crystal, symmetry, case, theory, result, observed
NaLa3GeS3, I4132, -, HSE06, calculated lowest direct bandgap 0.39 eV; calculated E_gap with SO coupling 0.15 eV, -
Li2BeZnGa2As4, P-4m2, -, r2SCAN+rVV10, net magnetization 0.0 μB per atom, -
Bi2Te3, P-31c, (0001) surface, r2SCAN+D4, IP 5.5 eV, Bi2Te3 (R-3m): ionisation energy 5.3 eV (photoemission threshold)
La2Pd3O9, I23, -, r2SCAN, mean atomic volume 13 Å3/atom, -
monoclinic Nb6C5, -, -, r2SCAN, ρ 7.63 g/cm³; energy above the convex hull of competing phases -65 meV per atom; crystal binding energy relative to isolated atoms 7.67 eV/atom; density of states at the Fermi level 0.36 per eV per atom, -
Ti24Li11N36, No. 35, -, r2SCAN, bulk modulus B 206 GPa, -
Zr5Hf3O15, No. 42, -, r2SCAN, bulk modulus B 194 GPa, -
Lu2CaTe4, No. 166, -, r2SCAN+rVV10, mean atomic volume 33 Å3/atom, -
ReCaRbO5, No. 63, -, r2SCAN, ΔEf -2.3 eV/atom, -
wurtzite aluminum nitride, No. 186, -, "the study of doping limits (r2SCAN, against HSE06's band edges)", "n-type Fermi-level limit below EC -0.21 eV; p-type Fermi level limit above Ev 0.23 eV; max(n-type doping limit below CBM, p-type doping limit above VBM) 0.23 eV", -
Cd3(CO3)(SeO3)(OH)2, No. 62, -, HSE06, calculated lowest direct bandgap 4.87 eV, -
NdLi3As2, No. 164, -, r2SCAN, ρ 4.70 g/cm³; energy above the convex hull of competing phases -12 meV per atom, -
Ni2Co3W, No. 189, -, r2SCAN, ΔEf 0.0 eV/atom, -
W2Bi4TeO15, No. 1, -, r2SCAN+U, bulk modulus B 79 GPa, -
YZnPO8S, No. 119, -, r2SCAN, net magnetization 0.0 μB per atom, -
Al3Co(20-1) surface, No. 12, without spin polarization, r2SCAN, work function φ 4.2 eV, -
CsPt5SnTe2, Cmcm, -, r2SCAN, mean atomic volume 23 Å3/atom, -
TcZrC2, No. 62, -, PBE0, ρ 7.95 g/cm³; energy above the convex hull of competing phases 212 meV per atom, -
YCuSeS, P3m1, -, DD-r2SCANH with spin-orbit coupling, DD-r²SCANH Eg(min. direct) − Eg(fundamental) 0.62 eV, -
CuF3, R-3c, -, r2SCAN, modulus of rigidity (G) 47 GPa; tensile modulus 107 GPa, -
Ti3Li4Na2Cl18, No. 148, -, r2SCAN+rVV10, ρ 2.38 g/cm³; crystal binding energy relative to isolated atoms 3.74 eV/atom, -
RuAg23LiSb7O32, No. 5, -, r2SCAN, mean atomic volume 14 Å3/atom, -
AgLaOTe, No. 129, -, r2SCAN+rVV10, ΔEf -2.1 eV/atom, -
Sn3Ni2Mn2, No. 62, -, r2SCAN, bulk modulus B 91 GPa, -
Ba23PbB8O24P8, No. 156, -, r2SCAN, calculated band gap Eg 1.8 eV, -
Ti2CaBaO6(010) surface, No. 26, -, r2SCAN, IP 6.3 eV, -
Zr7As8, No. 225, -, r2SCAN+rVV10, ρ 6.48 g/cm³; energy above the convex hull of competing phases 39 meV per atom; crystal binding energy relative to isolated atoms 5.66 eV/atom; density of states at the Fermi level 0.42 per eV per atom, -
Ag2BaGeS4, No. 23, -, r2SCAN, ρ 4.81 g/cm³; crystal binding energy relative to isolated atoms 3.85 eV/atom, "Ag2BaGeS4 (tetragonal, I-42m): density 4.93 g/cm³ (calculated from X-ray cell)"
strontium monogermanide, No. 19, -, r2SCAN, bulk modulus B 39 GPa, -
Ir10Co8Mn2B(0001) surface, No. 187, -, r2SCAN, surface energy per unit area 1.6 J/m^2, -
WAlGe, P3212, (0001) surface, r2SCAN, surface energy per unit area 2.0 J/m^2, -
Sc3LaGe2, No. 129, -, r2SCAN, mean atomic volume 23 Å3/atom, -